When the reaction F(g) → F(surface) on initially bare Cu(100), after adsorbing 11.8 F per nm² (1.01 nm² cell) is calculated with rev-vdW-DF2//r2SCAN+rVV10 (remark: r2SCAN+rVV10 missed its lab check; a rebuilt layer, which a real surface needn't reach), the average ΔE of reaction over the coverage range from zero to the present coverage is -3.92 eV. We ran r2SCAN+rVV10 on the reaction 1/2 H2(g) → H(surface) on β-Si3N4(10-10) with 1.5 × 10¹⁴ H atoms/cm² adsorbed on the previously clean surface (surface unit cell of 1.32 nm²) (remark: not checked against measurements) and found that its average ΔE of reaction over the coverage range from zero to the present coverage is -1.63 eV. When the reaction Br(g) → Br(surface) on Br-covered Rh(111) at a coverage of 8.0 Br atoms/nm², starting from the clean surface (surface unit cell of 0.75 nm²) is calculated with r2SCAN+rVV10 (remark: this method missed its lab check; r2SCAN+rVV10's magnetism here may be an artefact), the average ΔE of reaction over the coverage range from zero to the present coverage is -3.02 eV. When the reaction HCl(g) → HCl(surface, split or whole) on a-SiO2 (free OH termination) + 2.8 HCl(ads)/nm² in a rearranged geometry (surface unit cell of 1.45 nm²) is calculated with r2SCAN+rVV10 (remark: not checked against measurements; a rebuilt layer, which a real surface needn't reach; its edge-sharing tetrahedra may be unusually reactive; one patch of a glass that a learned potential made), the average ΔE of reaction over the coverage range from zero to the present coverage is -1.28 eV and the mean differential reaction energy over the coverage step from 1.4 per nm² to this coverage is -0.69 eV. When the reaction HF(g) → F(surface) + 1/2 H2(g) on AlN (10-10) surface, bare before adsorption, with 6.5 × 10¹⁴ F atoms/cm² adsorbed (surface unit cell of 0.93 nm²) is calculated with r2SCAN+rVV10 (remark: not checked against measurements; a rebuilt layer, which a real surface needn't reach), the average ΔE of reaction over the coverage range from zero to the present coverage is -1.91 eV. When the reaction HF(g) → HF(surface, split or whole) on initially clean (1-102) facet of α-phase Al2O3 with HF adsorbed to a surface density of 4.1 × 10¹⁴ molecules/cm² (surface unit cell of 1.22 nm²) is calculated with HSE06//r2SCAN+rVV10 (remark: not checked against measurements), the average ΔE of reaction over the coverage range from zero to the present coverage is -2.03 eV and the mean differential reaction energy over the coverage step from 1.6 per nm² to this coverage is -2.03 eV. When the reaction HI(g) → I(surface) + 1/2 H2(g) on initially bare Al(100), after adsorbing 3.1 I per nm² (1.27 nm² cell) is calculated with RPBE//r2SCAN+rVV10 (remark: r2SCAN+rVV10 missed its lab check; a rebuilt layer, which a real surface needn't reach), the average ΔE of reaction over the coverage range from zero to the present coverage is -1.09 eV. When the reaction OH(surface) + HCl(g) → Cl(surface) + H2O(g) on Si(111) with a full OH monolayer on the surface Si atoms, after 7.8 nm⁻² of the OH have been replaced by Cl (surface unit cell of 1.15 nm²) is calculated with r2SCAN+rVV10 (remark: this method missed its lab check on metals), the average ΔE of reaction over the coverage range from zero to the present coverage is -0.14 eV and the mean differential reaction energy over the coverage step from 5.2 per nm² to this coverage is -0.09 eV.